DFT results

* IST (Immm), (105) slab: r2SCAN+rVV10 work function 4.52 eV
* SrZnSe2 (Pmn21), (010) surface: r2SCAN+rVV10 ionization energy 3.48 eV
* ZnHfO3 (R-3), (0001) slab: r2SCAN ionization energy 6.70 eV
* YHf5N6 (C2/m): r2SCAN formation energy -1.90 eV per atom
* KGeIO6 (P312): HSE06 static dielectric constant 6.8
* wurtzite-stannite Cu2HgSiS4, temperature: 600, bands: hse06, doping: 19: r2SCAN's bands fitted to HSE06's (with spin-orbit coupling) band gap of the bands used, in HSE06 with spin-orbit coupling, negative for an overlap 1.64 eV
* Ba2HfO4 (I4/mmm): r2SCANh (remark: without LO-TO splitting) highest zone-center phonon 552 cm⁻¹
* Ti5N2 (C2/c): r2SCAN volume 13.1 Å³ per atom
* LaGaTe2 (R-3m): HSEsol theoretical least direct gap 1.72 eV, theoretical band gap with spin-orbit coupling 0.51 eV, density 5.79 g/cm³, energy above competing phases 141 meV/atom
* NaLaSe4 (P4/nbm): r2SCAN+rVV10 lattice thermal conductivity in its best direction at 300 K by the Boltzmann equation in r2SCAN 1.95 W/(m K)
* Sr2Pd3Bi5 (Cmc21): phonons alone in r2SCAN, at 300 K mean free path of electrons at 300 K in r2SCAN 2.7 nm
* M'-LuTaO4 (P2/c): r2SCAN shear modulus 70 GPa, Young's modulus 179 GPa
* Ti3Al3C (Fd-3m): r2SCAN phonon-limited resistivity at 300 K along the best direction in r2SCAN, with any correction for spin-orbit coupling 116.62 μΩ cm
* Fe4Ti2O9 (P1): r2SCAN+U density 4.90 g/cm³, energy above competing phases 7 meV/atom
* chalcopyrite BeSiSb2 (I-42d): HSEsol electronic permittivity 11.48, lowest optical vibration at Γ 84 cm⁻¹, highest vibration at Γ, with the longitudinal shift 523 cm⁻¹
* LiN (Immm): Boltzmann equation in r2SCAN share of the lattice thermal conductivity that is tunnelling between modes at 300 K by the Boltzmann equation in r2SCAN 3.67 %, mean width of the phonons, as a share of their frequency, at 300 K by the Boltzmann equation in r2SCAN 2.31 %